{"compound": "Y3N2", "space_group": "R-3m", "method": "hybrid DFT (HSE06)", "theoretical band gap [eV]": 0.00}